Compound; Case; Functional; Remark; Transition-state energy relative to that on the clean surface, both referenced to the gas phase [eV]
reaction Ir(MeCp)(chd)* → Ir(chd)* + (MeCp)* on Ir(111) precovered with 5.6 NH per nm²; 1.61 nm² cell, chd: 1,3-cyclohexadiene; rev-vdW-DF2; "this method missed its lab check on clean surfaces' barriers; the layer has a lower arrangement that the search missed; the search may have missed a lower arrangement of the layer; the clean surface's value is doubtful; DFT didn't follow the whole path; it binds differently on the clean surface"; 1.80
reaction Rh(MeCp)(chd)* → Rh(MeCp)* + chd* on Rh(211) precovered with 1.7 (MeCp) per nm²; 1.78 nm² cell, chd: 1,3-cyclohexadiene; r2SCAN+rVV10//rev-vdW-DF2; "the same calculation in rev-vdW-DF2 missed its lab check on clean surfaces' barriers; the layer has a lower arrangement that the search missed; DFT didn't follow the whole path; the slab's lower magnetic state isn't used; the clean surface's value is doubtful; it binds differently on the clean surface"; 1.98
H loss from Si₃H₈* to give SiH₃SiHSiH₃* and H* on the Si-terminated (112) facet of tetragonal-phase WSi₂ already carrying 12.9 O adatoms per nm²; surface cell area 1.24 nm²; r2SCAN+rVV10//rev-vdW-DF2; "the same calculation in rev-vdW-DF2 missed its lab check on clean surfaces' barriers; the surface itself rearranges; may include a further rebuilding of the surface; it binds differently on the clean surface"; 0.54
splitting of surface-bound ScBr₃ into surface-bound ScBr₂ and Br on the Al/Sc-terminated (111) face of Al₃Sc already carrying 3.4 CH₃CH(CH₂)CH₃ adsorbates per square nanometer; surface cell area 1.16 nm²; optB88-vdW//rev-vdW-DF2; "the same calculation in rev-vdW-DF2 missed its lab check on clean surfaces' barriers; the barrier may be too high, as the path starts above the reactants' lowest state; the saddle has no imaginary mode on a rigid slab; the layer rearranges into a higher form than its reference, and a lower one may exist"; 1.51